DFT results

(102)-oriented GaBP2 surface [I-42d, no. 122] by r2SCAN meta-GGA => surface energy γ 1.1 J m⁻²
Mg6Ni16Ge7 [Fm-3m], (100) surface, no spin by r2SCAN meta-GGA => surface energy γ 1.8 J m⁻²
(100)-oriented monoclinic zinc metasilicate pyroxene surface by r2SCAN meta-GGA => surface energy γ 1.0 J m⁻²
(001)-oriented Y2NiGaGe5 surface [Amm2, no. 38], spin polarisation off by r2SCAN meta-GGA => surface energy γ 1.1 J m⁻²